First-principles data

I (P2/c) / rVV10 / calculated largest energy gap near the Fermi level: 0.675 eV / calculated highest occupied to lowest unoccupied eigenvalue gap: 0.675 eV [experiment: I (Cmce): band gap = 1.3 eV]
TiMo2S3Se3 (Cm), Bi substituting for S (next to 1 Mo and 2 Ti), 1 in 9 / rVV10 / electronic DOS in a window of about ±0.4 eV centered on the Fermi energy: 0.424 states/eV per atom
2H-YCuO2 (P6_3/mmc, hexagonal), Si_Cu, 1 in 8 / r2SCAN+rVV10 (remark: doubtful) / calculated largest energy gap near the Fermi level: 0.734 eV [experiment: undoped YCuO2 (phase not stated): optical gap = 3.5 eV]
tetragonal Ag9Ga2Sn16 (I4mm, tetragonal), middle pair / PET-OMAD-S (machine-learned potential) (remark: doubtful: it relaxed to a cell whose proportions differ from the given one's by over 8%) / pairwise interaction energy ΔE_int (positive = repulsive): -0.037 eV
CuGeNO (Pmc21) / PBEsol (remark: without LO-TO splitting) / highest optical phonon frequency at Γ: 876 cm⁻¹
monoclinic EuI2 (010) (P2_1/c, monoclinic), 8.1 Å film / HISS / calculated bandgap: 3.63 eV
orthorhombic Bi3SbS6 (110) (Cmc2_1, orthorhombic), 8.5 Å film / sX-LDA / ionization energy: 5.77 eV
hexagonal TiNbCAs (P-6m2, hexagonal) / rMS-RPBEl / electronic DOS in a window of about ±0.2 eV centered on the Fermi energy: 0.308 states/eV per atom